We ran DFT (r2SCAN) on Zr3C2S (P63/mmc, hexagonal) and found that its mean Bader charge (Zr) is 1.88 e, its mean Bader charge (C) is -2.13 e and its mean Bader charge (S) is -1.38 e.
We ran DFT (r2SCAN) on the La-Pt-Zn-In compound La3Pt2ZnIn3 (P-62m, hexagonal) and found that its mean Bader charge (La) is 1.48 e, its mean Bader charge (Pt) is -1.61 e, its mean Bader charge (Zn) is -0.53 e and its mean Bader charge (In) is -0.23 e.
When MgMnO3 (Pnma) is calculated with r²SCAN+U, the mean Bader charge (Mg) is 1.77 e, the mean Bader charge (Mn) is 2.02 e and the mean Bader charge (O) is -1.26 e.
We ran r²SCAN+rVV10 on Y3RuBr3 (P21/m) and found that its mean Bader charge (Y) is 1.61 e, its mean Bader charge (Ru) is -2.41 e and its mean Bader charge (Br) is -0.81 e.
We ran DFT (r2SCAN) on the Zr-Au-In compound Zr3AuIn2 (P4/mmm, tetragonal) and found that its mean Bader charge (Zr) is 1.06 e, its mean Bader charge (Au) is -1.43 e and its mean Bader charge (In) is -0.88 e.
We ran r²SCAN+U on Cu4O9P2 (P-1, triclinic) and found that its mean Bader charge (Cu) is 1.30 e, its mean Bader charge (P) is 3.87 e and its mean Bader charge (O) is -1.44 e.
When ScIr4B (scandium iridium boride) (P6/mmm, hexagonal) is calculated with DFT (r2SCAN), the mean Bader charge (Sc) is 1.78 e, the mean Bader charge (Ir) is -0.48 e and the mean Bader charge (B) is 0.14 e.
We ran DFT (r2SCAN) on the Au-In-Al compound Au2InAl2 (P63/mmc, hexagonal) and found that its mean Bader charge (Au) is -2.19 e, its mean Bader charge (In) is 0.69 e and its mean Bader charge (Al) is 1.85 e.
We ran DFT (r2SCAN) on YAgF4 (yttrium silver fluoride) (I41md, tetragonal) and found that its mean Bader charge (Ag) is 0.79 e, its mean Bader charge (Y) is 2.40 e and its mean Bader charge (F) is -0.80 e.
When MgLi6Br2Cl6 (Fm-3m, cubic) is calculated with DFT (r2SCAN), the mean Bader charge (Li) is 0.91 e, the mean Bader charge (Mg) is 1.74 e, the mean Bader charge (Br) is -0.90 e and the mean Bader charge (Cl) is -0.90 e.
When NiMoO4 (P21/c) is calculated with r²SCAN+U, the mean Bader charge (Ni) is 1.44 e, the mean Bader charge (Mo) is 2.78 e and the mean Bader charge (O) is -1.05 e.
When the Y-Mn-Co compound Y2MnCo3 (P63/mmc, hexagonal) is calculated with DFT (r2SCAN), the mean Bader charge (Y) is 1.42 e, the mean Bader charge (Mn) is -0.28 e and the mean Bader charge (Co) is -0.86 e.
When Cu2CaBS4 (I-42m, tetragonal) is calculated with DFT (r2SCAN), the mean Bader charge (Ca) is 1.54 e, the mean Bader charge (Cu) is 0.58 e, the mean Bader charge (B) is 1.67 e and the mean Bader charge (S) is -1.09 e.
We ran DFT (r2SCAN) on AlNb4C2As (P-6m2, hexagonal) and found that its mean Bader charge (Nb) is 1.28 e, its mean Bader charge (Al) is -0.30 e, its mean Bader charge (C) is -1.86 e and its mean Bader charge (As) is -1.08 e.
We ran DFT (r2SCAN) on Sr2Pd5Ga4 (Fmmm) and found that its mean Bader charge (Sr) is 1.42 e, its mean Bader charge (Pd) is -0.75 e and its mean Bader charge (Ga) is 0.22 e.
We ran r²SCAN+rVV10 on Y3Te4 (I4/mmm) and found that its mean Bader charge (Y) is 1.78 e and its mean Bader charge (Te) is -1.33 e.
When CsLaCoCl6 (cesium lanthanum cobalt chloride) (C2, monoclinic) is calculated with r²SCAN+U+rVV10, the mean Bader charge (Cs) is 0.90 e, the mean Bader charge (La) is 2.13 e, the mean Bader charge (Co) is 1.29 e and the mean Bader charge (Cl) is -0.72 e.
When YPu3O8 (yttrium plutonium oxide) (R-3m, rhombohedral) is calculated with r²SCAN+U, the mean Bader charge (Y) is 2.28 e, the mean Bader charge (Pu) is 2.54 e and the mean Bader charge (O) is -1.24 e.
We ran DFT (r2SCAN) on ordered Ba0.2Sr0.5Ca0.3 (C2/m, monoclinic) and found that its mean Bader charge (Ba) is 0.35 e, its mean Bader charge (Sr) is 0.23 e and its mean Bader charge (Ca) is -0.48 e.
When TaCs5O4F2 (Amm2, orthorhombic) is calculated with r²SCAN+rVV10, the mean Bader charge (Cs) is 0.86 e, the mean Bader charge (Ta) is 2.72 e, the mean Bader charge (O) is -1.31 e and the mean Bader charge (F) is -0.88 e.
When Fe2CoRuP2 (Pmc21) is calculated with DFT (r2SCAN), the mean Bader charge (Fe) is 0.47 e, the mean Bader charge (Co) is 0.10 e, the mean Bader charge (Ru) is 0.10 e and the mean Bader charge (P) is -0.57 e.
When YRhGe2 (R-3m) is calculated with DFT (r2SCAN), the mean Bader charge (Y) is 1.69 e, the mean Bader charge (Rh) is -0.85 e and the mean Bader charge (Ge) is -0.42 e.
We ran DFT (r2SCAN) on Sr2Rh4ZnAs3 (P-4m2) and found that its mean Bader charge (Sr) is 1.39 e, its mean Bader charge (Rh) is -0.52 e, its mean Bader charge (Zn) is 0.31 e and its mean Bader charge (As) is -0.34 e.
We ran r²SCAN+U on KMgFe(PO4)2 (P21/c) and found that its mean Bader charge (K) is 0.90 e, its mean Bader charge (Mg) is 1.78 e, its mean Bader charge (Fe) is 2.00 e, its mean Bader charge (P) is 3.88 e and its mean Bader charge (O) is -1.56 e.